At the DD-PBE0 on HSE06 geometries level, the F_O–C_O pair in o-hafnium dioxide (Pca2_1, orthorhombic) (charge +2, spin 1/2, on the O site with 3 Hf at a mean 2.10 Å and the O site with 3 Hf at a mean 2.10 Å, about C1 symmetry, nucleus: O with 3 Hf at 2.04 to 2.12 Å, 2.71 Å from the atom with the most spin) (remark: the electron may be partly the host's own) shows an isotropic ¹⁷O hyperfine coupling a of -7.20 MHz, an axial ¹⁷O hyperfine coupling b (A∥ = a + 2b) of -3.23 MHz, a quadrupole coupling eQVzz/h of ¹⁷O of 1.85 MHz and a net spin on the atom (in its Voronoi cell) of 0.023 electrons.
At the r²SCAN on HSE06 geometries level, the V_Al–Ga_Al pair in corundum (aluminium oxide) (charge -1, spin 1, about C1 symmetry, nucleus: O with 3 Al at 1.87 to 1.99 Å, 7.0 Å from the atom with the most spin) (remark: in a test radical the isotropic part was over 25% off the all-electron value) shows an isotropic ¹⁷O hyperfine coupling a of -46.0 MHz and an axial ¹⁷O hyperfine coupling b (A∥ = a + 2b) of -55.1 MHz.
According to hybrid DFT (HSE06), the Ga_Mg–F_O pair in magnesia (MgO) (charge +1, spin 1/2, about C4v symmetry, nucleus: O with 6 Mg at 2.07 to 2.11 Å, 4.66 Å from the atom with the most spin, mean of 4 alike) (remark: this charge is never the stable one) has an isotropic ¹⁷O hyperfine coupling a of -3.95 MHz, an axial ¹⁷O hyperfine coupling b (A∥ = a + 2b) of -0.35 MHz, a quadrupole coupling eQVzz/h of ¹⁷O of 0.13 MHz, a field-gradient asymmetry η of 0.04, a net spin on the atom (in its Voronoi cell) of 0.002 electrons and a net p spin on the atom (in its PAW sphere) of 0.001 electrons.
At the hybrid DFT (HSE06) level, the H_i–La_Zr pair in HZO (HfZrO4) (Pc, monoclinic) (polar orthorhombic phase, Hf and Zr in alternate (001) planes, charge -1, spin 1/2, about C1 symmetry, nucleus: O with 2 Hf at 2.13 to 2.19 Å and 2 Zr at 2.14 to 2.18 Å, 2.18 Å from the atom with the most spin) (remark: this charge is never the stable one) shows an isotropic ¹⁷O hyperfine coupling a of -2.31 MHz, an axial ¹⁷O hyperfine coupling b (A∥ = a + 2b) of -6.45 MHz, a quadrupole coupling eQVzz/h of ¹⁷O of -0.93 MHz, a field-gradient asymmetry η of 0.80, a net spin on the atom (in its Voronoi cell) of 0.078 electrons and a net p spin on the atom (in its PAW sphere) of 0.019 electrons.
At the DD-PBE0 on HSE06 geometries level, the Li_i–Be_Ga pair in beta-gallia (C2/m, monoclinic) (charge +1, spin 1/2, on the Ga site with 4 O at a mean 1.84 Å, about Cs symmetry, nucleus: O with 1 Li at 1.97 Å and 2 Ga at 2.07 to 2.08 Å, with the most spin) shows an isotropic ¹⁷O hyperfine coupling a of -47.8 MHz, an axial ¹⁷O hyperfine coupling b (A∥ = a + 2b) of -128 MHz, a quadrupole coupling eQVzz/h of ¹⁷O of -15.1 MHz and a net spin on the atom (in its Voronoi cell) of 0.859 electrons.
At the PBEsol on HSE06 geometries level, F on O's site next to Ga on Zr's site in monoclinic ZrO2 (P21/c) (charge +1, spin 1/2, on the O site with 3 Zr at a mean 2.09 Å, about C1 symmetry, nucleus: O with 3 Zr at 2.04 to 2.19 Å, 2.8 Å from the atom with the most spin) (remark: a lower, rearranged state exists) shows an isotropic ¹⁷O hyperfine coupling a of -4.71 MHz, an axial ¹⁷O hyperfine coupling b (A∥ = a + 2b) of -9.38 MHz and a net spin on the atom (in its Voronoi cell) of 0.059 electrons.
According to PBEsol on HSE06 geometries, the Si_Hf–N_O pair in zircon-type hafnium orthosilicate (charge 0, spin 1/2, about Cs symmetry, nucleus: O with 2 Si at 1.66 to 1.80 Å and 1 Hf at 2.48 Å, 2.64 Å from the atom with the most spin, mean of 2 alike) has an isotropic ¹⁷O hyperfine coupling a of -5.55 MHz, an axial ¹⁷O hyperfine coupling b (A∥ = a + 2b) of -4.48 MHz, a quadrupole coupling eQVzz/h of ¹⁷O of -5.44 MHz and a net spin on the atom (in its Voronoi cell) of 0.026 electrons.
According to r²SCAN on HSE06 geometries, the Si_Ge–N_O pair in rutile germanium oxide (charge 0, spin 1/2, about C2v symmetry, nucleus: O with 1 Si at 1.80 Å and 2 Ge at 1.89 to 1.93 Å, 2.58 Å from the atom with the most spin, mean of 4 alike) (remark: in a test radical the isotropic part was over 25% off the all-electron value) has an isotropic ¹⁷O hyperfine coupling a of -4.09 MHz and an axial ¹⁷O hyperfine coupling b (A∥ = a + 2b) of -3.69 MHz.
According to hybrid DFT (HSE06), Mg on In's site next to Sn on In's site in bixbyite In2O3 (Ia-3) (charge +1, spin 1/2, on the In site with 6 O at a mean 2.18 Å and the In site with 6 O at a mean 2.19 Å, about C1 symmetry, nucleus: O with 1 Mg at 2.09 Å and 3 In at 2.20 to 2.25 Å, 2.55 Å from the atom with the most spin) has an isotropic ¹⁷O hyperfine coupling a of -29.1 MHz, an axial ¹⁷O hyperfine coupling b (A∥ = a + 2b) of -25.7 MHz, a quadrupole coupling eQVzz/h of ¹⁷O of -1.90 MHz, a field-gradient asymmetry η of 0.77, a net spin on the atom (in its Voronoi cell) of 0.153 electrons and a net s spin on the atom (in its PAW sphere) of 0.005 electrons.
At the hybrid DFT (HSE06) level, the Co_Sn defect in tetragonal rutile stannic oxide (charge +1, spin 1, about C2v symmetry, nucleus: O with 1 Co at 1.91 Å and 2 Sn at 2.09 to 2.11 Å, 1.91 Å from the atom with the most spin, mean of 4 alike) (remark: the ground state is unsure) shows an isotropic ¹⁷O hyperfine coupling a of -3.82 MHz, an axial ¹⁷O hyperfine coupling b (A∥ = a + 2b) of -7.16 MHz, a quadrupole coupling eQVzz/h of ¹⁷O of 7.12 MHz, a field-gradient asymmetry η of 0.74, a net spin on the atom (in its Voronoi cell) of 0.026 electrons and a net s spin on the atom (in its PAW sphere) of 0.001 electrons.
According to hybrid DFT (HSE06), the Rh_Ti defect in rutile titania (charge 0, spin 1/2, about C2h symmetry, nucleus: O with 2 Ti at 1.90 to 1.96 Å and 1 Rh at 2.00 Å, 2.0 Å from the atom with the most spin, mean of 2 alike) has an isotropic ¹⁷O hyperfine coupling a of -1.27 MHz, an axial ¹⁷O hyperfine coupling b (A∥ = a + 2b) of -3.23 MHz, a quadrupole coupling eQVzz/h of ¹⁷O of -5.20 MHz, a field-gradient asymmetry η of 0.48, a net spin on the atom (in its Voronoi cell) of 0.009 electrons and a net p spin on the atom (in its PAW sphere) of 0.006 electrons.
According to PBEsol on HSE06 geometries, Ag on Ti's site in tetragonal SrTiO3 (I4/mcm) (charge 0, spin 1/2, about C1 symmetry, nucleus: O with 1 Ag at 1.97 Å, 1 Ti at 2.02 Å and 3 Sr at 2.59 to 2.83 Å, 1.97 Å from the atom with the most spin) (remark: this charge is never the stable one; some of the distortion may be the host's own) has an isotropic ¹⁷O hyperfine coupling a of -11.6 MHz, an axial ¹⁷O hyperfine coupling b (A∥ = a + 2b) of -6.32 MHz, a quadrupole coupling eQVzz/h of ¹⁷O of -8.68 MHz and a net spin on the atom (in its Voronoi cell) of 0.036 electrons.
According to r²SCAN on HSE06 geometries, the S_O–Cu_Zn pair in zinc(II) oxide (ZnO) (charge 0, spin 1/2, about Cs symmetry, nucleus: O with 1 Cu at 1.91 Å and 3 Zn at 1.96 to 1.98 Å, 1.91 Å from the atom with the most spin, mean of 2 alike) (remark: in a test radical the isotropic part was over 25% off the all-electron value) has an isotropic ¹⁷O hyperfine coupling a of -25.1 MHz and an axial ¹⁷O hyperfine coupling b (A∥ = a + 2b) of -15.2 MHz.
At the r²SCAN on HSE06 geometries level, the S_O–Ge_Si pair in quartz (silicon dioxide) (P3_221, trigonal) (charge +1, spin 1/2, about C1 symmetry, nucleus: O with 2 Si at 1.58 to 1.63 Å, 3.0 Å from the atom with the most spin) (remark: in a test radical the isotropic part was over 25% off the all-electron value) shows an isotropic ¹⁷O hyperfine coupling a of -4.13 MHz and an axial ¹⁷O hyperfine coupling b (A∥ = a + 2b) of -6.91 MHz.